Simulation summary

Compound & Space group & System & experiment & Theory & Remark & Result \\
\hline
monoclinic Al2 Ga1 In1 N4(010) surface & Cm & slab thickness = 8.1 Å & - & LAK & - & ionisation energy 5.66 eV \\
monoclinic Ge1 Si3 Zr2(100) surface & C2 & slab thickness = 9.0 Å & - & PBE & - & surface energy σ 1.52 J m⁻² \\
Bi1 Sb3 Se3 Te3 & - & neutral Se on the Sb site (next to 1 Se and 5 Te) in a sheet, 20-atom cell, chemical potentials of the pure elements & - & PET-OMat-S (machine-learned potential) & - & formation enthalpy 1.16 eV \\
LaAlO3 & I4/mcm & Pb substituting for Al, 1 in 8 & - & PBE & doubtful: it includes the strain energy of another functional's geometry & substitution energy 9.16 eV \\
Pt & Fm-3m & (001) surface, 6.0 Å film & Pt (Fm-3m): mean surface energy = 2.28 J/m² (polycrystal) & PET-OMAD-S (machine-learned potential) & - & surface energy σ 2.06 J m⁻² \\
monoclinic Co1 O6 Ta2 & C2/m & - & - & PW91+U & - & net magnetization 0.33 μB/atom \\
HP3-SiS$_2$(110) surface & - & slab thickness = 13.4 Å & - & TPSS & - & ionisation energy 6.86 eV \\
trigonal Cd2 Hg1 Se3 & P3m1 & - & - & PBEsol & - & a 4.323 Å; c lattice constant 10.57 Å \\
orthorhombic Cr1 O4 Ti1(100) surface & Cmmm & slab thickness = 12.7 Å & - & PBEsol & - & net magnetization 0.33 μB/atom \\
rhombohedral Cd4 S1 Se1 Te2(11$\bar{2}$0) surface & R3m & slab thickness = 6.6 Å & - & r2SCAN & - & ionisation energy 5.71 eV \\
monoclinic As3 In5 P2 & Cm & neutral In on the As site (site 3 of 3), 30-atom host supercell & - & r2SCAN & doubtful: the moment doesn't fit the electron count, so bands are partly filled on this k-mesh & net spin magnetization integrated over the cell 0.695 μ_B; max. atomic spin moment m$_s$ 0.114 μ_B \\
monoclinic Al2 Ga2 Ge1 O8 & C2/m & - & - & PBE0@PBE & - & calculated widest gap in the density of states around E$_F$ 5.631 eV; calculated gap between the highest occupied and lowest unoccupied levels 5.631 eV \\
rhombohedral Cl1 F3 Sr2(11$\bar{2}$0) surface & R3m & slab thickness = 4.2 Å & - & PBE & - & avg. NN distance r$_{NN}$ 2.430 Å; film thickness measured between the outermost atomic centers 2.401 Å; shortest nearest-neighbor distance 2.309 Å \\
orthorhombic Co1 Fe1(001) surface & Cmme & slab thickness = 7.9 Å & - & r2SCAN & doubtful: it includes the strain energy of another functional's geometry & surface energy σ 2.66 J m⁻² \\
orthorhombic Ga2 Mn1 Ti1 & Pmmm & - & - & LDA & - & calculated energy gap 0.00 eV \\
monoclinic As1 P1 Se10 Ti2 Tl2 & Cm & free-standing 2D crystal, 1-layer & - & r²SCAN+rVV10 & - & electron affinity 4.79 eV \\